iron(II) orthosilicate (space group Pnma, No. 62) (temp. 300 K) was studied in r2SCAN+U, where its median group velocity vg of the heat carriers in the direction of maximum thermal conductivity equals 2.6 km s⁻¹ and its median relaxation time of heat-carrying phonons along the highest-κ direction equals 3.9 ps.
Within r²SCAN, AgAsO4 (space group C2/c, No. 15) (temp. 300 K) is found to have a median group velocity of heat-carrying phonons along the direction of lowest thermal conductivity of 1.5 km s⁻¹ and a median τph (heat carriers, lowest-κ direction) of 21 ps.
Mn(SeO3)2 (space group P21/c) (at 600 K) was studied in r2SCAN+U, where its median group velocity vg of the heat carriers in the direction of maximum thermal conductivity equals 2.4 km s⁻¹ and its median relaxation time of heat-carrying phonons along the highest-κ direction equals 7.5 ps.
Within r²SCAN, KPt2S3 (space group R-3m, No. 166) (temp. 300 K) is found to have a median group velocity of heat-carrying phonons along the direction of lowest thermal conductivity of 1.0 km s⁻¹ and a median τph (heat carriers, lowest-κ direction) of 18 ps.
Within r²SCAN, monoclinic zinc tungsten oxide (temp. 300 K) is found to have a median group velocity of heat-carrying phonons along the direction of lowest thermal conductivity of 1.7 km s⁻¹ and a median τph (heat carriers, lowest-κ direction) of 5.5 ps.
Bi2CaO4 (space group C2/m, No. 12) (temp. 600 K) was studied in r2SCAN+rVV10, where its median group velocity vg of the heat carriers in the direction of maximum thermal conductivity equals 2.0 km s⁻¹ and its median relaxation time of heat-carrying phonons along the highest-κ direction equals 2.2 ps.
Within r²SCAN, β-cadmium monouranate (temp. 600 K) is found to have a median group velocity of heat-carrying phonons along the direction of lowest thermal conductivity of 2.0 km s⁻¹ and a median τph (heat carriers, lowest-κ direction) of 5.0 ps.
As3MnSr3 (space group Pnma, No. 62) (temp. 300 K) was studied in r2SCAN+rVV10, where its median group velocity vg of the heat carriers in the direction of maximum thermal conductivity equals 1.5 km s⁻¹ and its median relaxation time of heat-carrying phonons along the highest-κ direction equals 6.4 ps.
Within r²SCAN, As3LaZn3 (space group Pnma, No. 62) (temp. 300 K) is found to have a median group velocity vg of the heat carriers in the direction of maximum thermal conductivity of 1.6 km s⁻¹ and a median relaxation time of heat-carrying phonons along the highest-κ direction of 8.6 ps.
silicon ditelluride (space group P21/c, No. 14) (temp. 600 K) was studied in r2SCAN+rVV10, where its median group velocity of heat-carrying phonons along the direction of lowest thermal conductivity equals 0.88 km s⁻¹ and its median τph (heat carriers, lowest-κ direction) equals 8.0 ps.
Within r²SCAN, yttrium(III) nitride (space group P63/mmc, No. 194) (temp. 300 K) is found to have a median group velocity of heat-carrying phonons along the direction of lowest thermal conductivity of 2.8 km s⁻¹ and a median τph (heat carriers, lowest-κ direction) of 33 ps.
InLaS3 (space group P21/m, No. 11) (temp. 300 K) was studied in r2SCAN+rVV10, where its median group velocity vg of the heat carriers in the direction of maximum thermal conductivity equals 2.1 km s⁻¹ and its median relaxation time of heat-carrying phonons along the highest-κ direction equals 16 ps.